First-principles data

(Be, Hf)-codoped w-AlN with Be on 12.5% and Hf on 12.5% of cation sites (zero external stress, random alloy modelled by one Al36Be6Hf6N48 SQS, no domain walls) was studied in DFT-PBEsol (remark: not checked against measurements), where its piezoelectric modulus e33 equals 2.55 C/m2, its piezoelectric modulus e31 equals -0.79 C/m2, its piezoelectric modulus e15 equals -0.24 C/m2 and its clamped-film piezoelectric coefficient e31,f equals -2.03 C/m2. polar orthorhombic (Pca21) Hf0.5Zr0.5O2 with Sc on 6.25% of the cation sites and compensating vacancies on 1.56% of the O sites (single-domain (111) epitaxial film at -2% in-plane biaxial strain, single Hf15Zr15Sc2O63 SQS, 1 ∥ long axis, 3 ∥ polarization defined relative to the fluorite phase) was studied in r²SCAN+rVV10 (remark: not checked against measurements), where its piezoelectric modulus e33 equals -1.67 C/m2, its piezoelectric modulus e31 equals -0.85 C/m2, its piezoelectric modulus e32 equals -1.61 C/m2, its piezoelectric modulus e15 equals -0.10 C/m2 and its piezoelectric modulus e24 equals 0.72 C/m2. w-GaN:Y with Y at 16.7% of cation sites (zero external stress, random alloy modelled by one Ga40Y8N48 SQS, no domain walls) was studied in DFT-HSE06 (remark: not checked against measurements), where its piezoelectric modulus e33 equals 1.34 C/m2, its piezoelectric modulus e31 equals -0.56 C/m2, its piezoelectric modulus e15 equals -0.33 C/m2 and its clamped-film piezoelectric coefficient e31,f equals -1.09 C/m2. Within r²SCAN+rVV10, w-Al0.67Sc0.33N:La with La at 16.7% of cation sites ((0001) monodomain film, in-plane biaxial strain +2%, a single quasi-random Al24Sc16La8N48 configuration) (remark: not checked against measurements) is found to have a piezoelectric modulus e33 of 2.46 C/m2, a piezoelectric modulus e31 of -0.62 C/m2, a piezoelectric modulus e15 of -0.35 C/m2 and a clamped-film piezoelectric coefficient e31,f of -2.15 C/m2. Within DFT-r2SCAN, wurtzite AlN with Mg on 16.7% of the cation sites and Si on 16.7% of the cation sites ((0001) film at -3% biaxial strain, one quasi-random Al32Mg8Si8N48 cell, single domain) (remark: not checked against measurements) is found to have a piezoelectric modulus e33 of 0.88 C/m2, a piezoelectric modulus e31 of -0.74 C/m2, a piezoelectric modulus e15 of -0.52 C/m2 and a clamped-film piezoelectric coefficient e31,f of -0.97 C/m2. Within DFT-HSE06, (Zn, Mo)-codoped w-AlN with Zn on 6.25% and Mo on 2.08% of cation sites (zero external stress, random alloy modelled by one Al44Zn3MoN48 SQS, no domain walls) (remark: not checked against measurements) is found to have a piezoelectric modulus e33 of 1.51 C/m2, a piezoelectric modulus e31 of -0.60 C/m2, a piezoelectric modulus e15 of -0.30 C/m2 and a clamped-film piezoelectric coefficient e31,f of -1.07 C/m2. w-GaN:Dy with Dy at 25% of cation sites (zero external stress, random alloy modelled by one Ga36Dy12N48 SQS, no domain walls) was studied in DFT-HSE06 (remark: not checked against measurements), where its piezoelectric modulus e33 equals 1.48 C/m2, its piezoelectric modulus e31 equals -0.58 C/m2, its piezoelectric modulus e15 equals -0.31 C/m2 and its clamped-film piezoelectric coefficient e31,f equals -1.24 C/m2. Within DFT-r2SCAN, polar orthorhombic (Pca21) ZrO2 with Be on 9.38% of the cation sites and compensating vacancies on 4.69% of the O sites (fully relaxed, one Zr29Be3O61 special quasirandom structure (SQS), single-domain, x_1 along the long axis and x_3 along P, with P referenced to fluorite) (remark: not checked against measurements; a more distorted form of the stress-free polar phase is lower) is found to have a piezoelectric modulus e33 of 0.01 C/m2, a piezoelectric modulus e31 of -0.33 C/m2, a piezoelectric modulus e32 of -0.46 C/m2, a piezoelectric modulus e15 of 0.05 C/m2 and a piezoelectric modulus e24 of 0.59 C/m2.